Calculated properties

Compound  System  Functional  Remark  Result
Ga2O3 in the amorphous phase  O atom (bonded to 3 Ga; 2.49 Å from the defect) at interstitial H (charge -1; as H on metal; nearest metals Ga at 1.6 Å, Ga at 2.1 Å, Ga at 2.8 Å, Ga at 2.8 Å and Ga at 3.5 Å)  LAK on r²SCAN geometries  such values missed their lab check; a learned potential made the glass; usually not the lowest form at this charge  quadrupole coupling C_Q of ¹⁷O 6.27 MHz
InGaZnO4 in the amorphous phase  O atom (bonded to 1 In, 1 Ga and 2 Zn at 1.88 to 2.14 Å), quenched structure 6, no defects  LAK on r²SCAN geometries  such values missed their lab check; a learned potential made the glass  quadrupole coupling C_Q of ¹⁷O 2.15 MHz
a-In-Ga-O (cation ratio In:Ga = 3:1)  O atom (bonded to 2 In and 1 Ga; 3.98 Å from the defect) at an O vacancy holding one H (charge +1; as H on metal; the missing O was bonded to 1 In and 2 Ga; nearest metals Ga at 2.1 Å, In at 2.3 Å, Ga at 2.7 Å, Ga at 3.3 Å and In at 3.5 Å)  LAK on r²SCAN geometries  such values missed their lab check; a learned potential made the glass; the sign means little, as η is near 1  quadrupole coupling C_Q of ¹⁷O -4.17 MHz
a-InGaZnO (In:Ga:Zn = 1:3:2)  O atom (bonded to 2 Ga and 1 Zn; 3.51 Å from the defect) at an O vacancy holding one H (charge +1; as H on metal; the missing O was bonded to 1 In, 1 Ga and 1 Zn; nearest metals Zn at 1.8 Å, In at 2.2 Å, Ga at 2.7 Å, Zn at 3.3 Å and Zn at 3.7 Å)  HSE06 on r²SCAN geometries  such values missed their lab check; a learned potential made the glass  quadrupole coupling C_Q of ¹⁷O 5.29 MHz
a-InGaZnO (In:Ga:Zn = 2:1:2)  O atom (bonded to 3 In and 1 Zn; 3.44 Å from the defect) at interstitial H (charge +1; as a hydroxyl; nearest metals In at 2.5 Å, In at 2.7 Å, In at 2.8 Å, Zn at 2.8 Å and In at 2.9 Å)  LAK on r²SCAN geometries  such values missed their lab check; a learned potential made the glass; includes a lasting rearrangement of the glass  quadrupole coupling C_Q of ¹⁷O 1.45 MHz
a-InGaZnO (In:Ga:Zn = 1:1:2)  O atom (bonded to 1 In and 2 Zn; 3.67 Å from the defect) at an O vacancy holding one H (charge +1; as H on metal; the missing O was bonded to 1 Ga and 2 Zn; nearest metals Ga at 1.8 Å, Zn at 2.0 Å, Zn at 2.5 Å, Zn at 3.5 Å and Zn at 3.7 Å)  LAK on r²SCAN geometries  such values missed their lab check; a learned potential made the glass  quadrupole coupling C_Q of ¹⁷O 2.22 MHz
a-InGaZnO (In:Ga:Zn = 3:1:1)  O atom (bonded to 3 In and 1 Zn; 3.17 Å from the defect) at an O vacancy holding one H (charge -1; as H on metal; the missing O was bonded to 3 In and 1 Ga; nearest metals Ga at 1.7 Å, In at 2.4 Å, In at 2.6 Å, In at 2.9 Å and In at 3.4 Å)  HSE06 on r²SCAN geometries  such values missed their lab check; a learned potential made the glass; it may ionize in a larger cell; metals trap two of the electrons, and in HSE06 such forms are almost never as stable as charge +1; includes a lasting rearrangement of the glass  quadrupole coupling C_Q of ¹⁷O 1.53 MHz
a-Ga-Zn-O (cation ratio Ga:Zn = 1:5)  O atom (bonded to 3 Zn; to 4 Zn without the defect; 2.98 Å from the defect) at an O vacancy (charge +2; the missing O was bonded to 1 Ga and 2 Zn; nearest metals Zn at 2.0 Å, Ga at 2.0 Å, Zn at 2.5 Å, Zn at 3.2 Å and Ga at 3.2 Å)  HSE06 on r²SCAN geometries  such values missed their lab check; a learned potential made the glass  quadrupole coupling C_Q of ¹⁷O 4.63 MHz
a-InGaZnO (In:Ga:Zn = 2:2:1)  O atom (bonded to 2 In and 1 Ga; 3.37 Å from the defect) at interstitial H (charge +1; as a hydroxyl; nearest metals In at 2.4 Å, In at 2.6 Å, Ga at 2.7 Å, In at 3.1 Å and In at 3.3 Å)  HSE06 on r²SCAN geometries  such values missed their lab check; a learned potential made the glass; includes a lasting rearrangement of the glass  quadrupole coupling C_Q of ¹⁷O 5.43 MHz
a-InGaZnO (In:Ga:Zn = 2:3:1)  O atom (bonded to 1 In and 2 Ga; 3.16 Å from the defect) at an O vacancy (charge 0; the missing O was bonded to 2 In, 1 Ga and 1 Zn; nearest metals Ga at 1.6 Å, In at 1.7 Å, Zn at 2.1 Å, In at 2.5 Å and In at 3.5 Å)  LAK on r²SCAN geometries  such values missed their lab check; a learned potential made the glass  quadrupole coupling C_Q of ¹⁷O 4.41 MHz
a-InGaZnO (In:Ga:Zn = 2:1:1)  O atom (bonded to 2 In and 1 Ga at 1.85 to 2.26 Å), quenched structure 4, no defects  HSE06 on r²SCAN geometries  such values missed their lab check; a learned potential made the glass  quadrupole coupling C_Q of ¹⁷O 5.53 MHz
amorphous In-Ga-Zn oxide (In:Ga:Zn = 1:2:1)  O atom (of a hydroxyl; neighbours Ga at 1.87 Å (which has 4 O), Zn at 1.98 Å (4 O); H at 0.987 Å; 0.99 Å from the defect) at interstitial H (charge +1; as a hydroxyl; nearest metals Zn at 2.4 Å, Ga at 2.4 Å, In at 2.4 Å, Ga at 2.8 Å and In at 2.8 Å)  LAK on r²SCAN geometries  such values missed their lab check; a learned potential made the glass  quadrupole coupling C_Q of ¹⁷O -5.12 MHz; field-gradient asymmetry η 0.66
a-In-Ga-O (cation ratio In:Ga = 2:1)  O atom (bonded to 1 In and 2 Ga; 3.72 Å from the defect) at interstitial H (charge +1; as a hydroxyl; nearest metals Ga at 2.3 Å, Ga at 2.5 Å, In at 2.7 Å, In at 3.1 Å and In at 3.3 Å)  HSE06 on r²SCAN geometries  such values missed their lab check; a learned potential made the glass; includes a lasting rearrangement of the glass  quadrupole coupling C_Q of ¹⁷O 6.07 MHz
a-InGaZnO (In:Ga:Zn = 4:2:3)  O atom (bonded to 2 In, 1 Ga and 1 Zn at 1.90 to 2.31 Å), quenched structure 5, no defects  r²SCAN with semicore states  such values missed their lab check; a learned potential made the glass  quadrupole coupling C_Q of ¹⁷O 1.87 MHz
a-In-Zn-O (cation ratio In:Zn = 1:1)  O atom (bonded to 1 In and 3 Zn; 2.78 Å from the defect) at interstitial H (charge -1; as a hydroxyl; nearest metals Zn at 2.4 Å, Zn at 2.5 Å, In at 2.5 Å, In at 2.6 Å and In at 2.7 Å)  LAK on r²SCAN geometries  such values missed their lab check; a learned potential made the glass; it may ionize in a larger cell; metals trap two of the electrons, and in HSE06 such forms are almost never as stable as charge +1; includes a lasting rearrangement of the glass; the sign means little, as η is near 1  quadrupole coupling C_Q of ¹⁷O 2.84 MHz
a-InGaZnO (In:Ga:Zn = 1:1:4)  O atom (bonded to 2 In and 2 Zn; 2.84 Å from the defect) at interstitial H (charge -1; as H on metal; nearest metals In at 1.8 Å, In at 2.0 Å, Zn at 3.0 Å, Zn at 3.0 Å and Zn at 3.2 Å)  r2SCAN  such values missed their lab check; a learned potential made the glass; usually not the lowest form at this charge; includes a lasting rearrangement of the glass  quadrupole coupling C_Q of ¹⁷O 2.15 MHz; field-gradient asymmetry η 0.53
amorphous In-Ga-Zn oxide (In:Ga:Zn = 1:3:6)  O atom (bonded to 1 Ga and 3 Zn; 3.32 Å from the defect) at an O vacancy holding two H (charge 0; as two H on metals; the missing O was bonded to 1 Ga and 3 Zn; nearest metals Ga at 1.9 Å, Zn at 2.0 Å, Zn at 2.0 Å, Zn at 2.3 Å and Ga at 3.4 Å)  HSE06 on r²SCAN geometries  such values missed their lab check; a learned potential made the glass  quadrupole coupling C_Q of ¹⁷O -3.09 MHz
In2O3 in the amorphous phase  O atom (neighbours In at 2.10 Å (which has 5 O), In at 2.11 Å (6 O), In at 2.13 Å (5 O); 2.68 Å from the defect) at interstitial H (charge -1; as H on metal; nearest metals In at 1.8 Å, In at 2.0 Å, In at 2.5 Å, In at 3.3 Å and In at 3.7 Å)  LAK on r²SCAN geometries  such values missed their lab check; a learned potential made the glass; usually not the lowest form at this charge  quadrupole coupling C_Q of ¹⁷O 4.23 MHz; field-gradient asymmetry η 0.40
a-In-Zn-O (cation ratio In:Zn = 1:3)  O atom (bonded to 4 Zn; 3.58 Å from the defect) at interstitial H (charge -1; as a hydroxyl; nearest metals Zn at 2.0 Å, Zn at 2.2 Å, Zn at 2.6 Å, In at 2.6 Å and Zn at 2.7 Å)  HSE06 on r²SCAN geometries  such values missed their lab check; a learned potential made the glass; it may ionize in a larger cell; metals trap two of the electrons, and in HSE06 such forms are almost never as stable as charge +1  quadrupole coupling C_Q of ¹⁷O -1.22 MHz
a-InGaZnO (In:Ga:Zn = 5:1:3)  O atom (bonded to 3 In and 1 Zn at 1.86 to 2.33 Å), quenched structure 3, no defects  HSE06 on r²SCAN geometries  such values missed their lab check; a learned potential made the glass; the sign means little, as η is near 1  quadrupole coupling C_Q of ¹⁷O -1.50 MHz
a-InGaZnO (In:Ga:Zn = 4:1:1)  O atom (bonded to 3 In and 1 Zn; to 2 In and 1 Zn without the defect; 3.87 Å from the defect) at an O vacancy holding two H (charge +2; as one H on metal and a hydroxyl; the missing O was bonded to 3 In and 1 Zn; nearest metals Zn at 1.9 Å, In at 2.1 Å, In at 2.2 Å, In at 2.4 Å and In at 3.6 Å)  r2SCAN  such values missed their lab check; a learned potential made the glass  quadrupole coupling C_Q of ¹⁷O -1.67 MHz; field-gradient asymmetry η 0.49
amorphous In-Zn oxide (In:Zn = 2:1)  O atom (bonded to 4 In; 3.46 Å from the defect) at an O vacancy holding one H (charge +1; as H on metal; the missing O was bonded to 3 In; nearest metals In at 2.0 Å, In at 2.1 Å, In at 2.8 Å, In at 3.3 Å and In at 3.7 Å)  HSE06 on r²SCAN geometries  such values missed their lab check; a learned potential made the glass  quadrupole coupling C_Q of ¹⁷O -2.28 MHz
amorphous In-Ga-Zn oxide (In:Ga:Zn = 3:1:2)  O atom (bonded to 3 In and 1 Zn; 2.78 Å from the defect) at interstitial H (charge -1; as H on metal; nearest metals In at 1.8 Å, Zn at 1.8 Å, In at 2.8 Å, Zn at 2.8 Å and Zn at 3.0 Å)  HSE06 on r²SCAN geometries  such values missed their lab check; a learned potential made the glass; usually not the lowest form at this charge; includes a lasting rearrangement of the glass  quadrupole coupling C_Q of ¹⁷O 3.77 MHz
amorphous In-Ga-Zn oxide (In:Ga:Zn = 5:1:6)  O atom (bonded to 2 In and 2 Zn; 3.59 Å from the defect) at interstitial H (charge +1; as a hydroxyl; nearest metals Zn at 2.4 Å, Zn at 2.6 Å, In at 2.7 Å, In at 2.9 Å and Zn at 3.0 Å)  r2SCAN  such values missed their lab check; a learned potential made the glass  quadrupole coupling C_Q of ¹⁷O -2.03 MHz; field-gradient asymmetry η 0.51